Computed values

According to DFT-PBEsol, Ir2ZnAl (P4/mmm) (remark: without LO-TO splitting) has a maximum zone-center phonon frequency (no LO-TO splitting) of 372 1/cm.
According to DFT-r2SCAN, WNiB (Cmcm) (using the TaNiB cell parameters) has an electron-phonon resistivity at 300 K of 19.4 μΩ cm.
At the SevenNet-l3i5 (machine-learned potential) level, La3Y2Ta2O12 (Cm) shows an isotropic aggregate V_S of 2.856 km s⁻¹ and a Debye temperature from elastic constants of 386.8 K.
According to PET-MAD-S 1.6 (machine-learned potential), Pb3SiCl2 (C2/m) has an atomic volume of 30.2 A^3/atom.
According to HISS, ω-Nb (P6/mmm) has an average DOS within approximately ±0.4 eV of the Fermi level of 0.748 states/eV per atom and a maximum zone-centre vibrational frequency of the computational cell of 274.2 1/cm.
According to DD-RSH-CAM, Cs2AgCl7 (I4/mmm) (+2.4% uniaxial strain along [001]) has a computed bandgap energy of 2.60 eV.
At the HSEsol level, Fe6AlGaSi4 (I4/mmm) (ε_[001] = +3%, uniaxial) shows an average DOS within approximately ±0.4 eV of the Fermi level of 0.188 states/eV per atom, an E_strain of 11.62 meV/atom and a stress along the uniaxial loading direction (positive for tension) of 11.85 GPa.
At the PET-OMat-S (machine-learned potential) level, MgYAu2Ga2 (P-3m1) (remark: without LO-TO splitting) shows a maximum zone-center phonon frequency (no LO-TO splitting) of 225 1/cm.
According to DFT-r2SCAN, PtCoO2 (R-3m) (+1.5% isotropic strain within the (10-10) plane) has a lowest q = 0 optical phonon frequency ν_opt (minus sign if imaginary) of 160.5 1/cm.
According to DFT-PBEsol, Cu2GaAlTe4 (I-42m) (remark: doubtful: the gap is so narrow that the bands may be inverted) has an electron effective mass m* of 0.17 m_e.
According to DFT-HSE06, Cd4SSe2Te (R3m) has an atomic volume of 23.5 A^3/atom.
According to HSEsol, SnZrBr6 (R-3) has a bulk modulus B of 17 GPa.
At the r2SCAN-L level, HgBe3Se4 (P-43m) shows an atomic volume of 20.2 A^3/atom.
According to DFT-PBEsol, Cd4BeSe2Te3 (Imm2) has a lowest q = 0 optical phonon frequency ν_opt (minus sign if imaginary) of 28.84 1/cm.
At the PET-OMat-S+D3(BJ) (machine-learned potential) level, K2HgBrCl3 (Cm) shows an atomic volume of 29.3 A^3/atom.
According to HISS, HfTa2Nb2 (P-1) has an average DOS within approximately ±0.4 eV of the Fermi level of 0.978 states/eV per atom.